Simulation summary

amorphous InZnO_x (In/Zn = 1/2), O atom (bonded to 4 Zn at 1.93 to 1.98 Å), defect-free, quenched sample 3 by LAK on r2SCAN geometries (remark: such values missed their lab check; a learned potential made the glass) -> ¹⁷O NMR quadrupolar coupling parameter C_Q -2.34 MHz
amorphous Ga-Zn oxide (Ga:Zn = 2:1), O atom (bonded to 2 Ga and 1 Zn; 3.36 Å from the defect) at an O vacancy (charge 0; the missing O was bonded to 2 Ga and 1 Zn; nearest metals Ga at 1.4 Å, Ga at 1.5 Å, Zn at 2.1 Å, Zn at 3.1 Å and Ga at 3.1 Å) by HSE06 on r2SCAN geometries (remark: such values missed their lab check; a learned potential made the glass) -> ¹⁷O NMR quadrupolar coupling parameter C_Q 6.02 MHz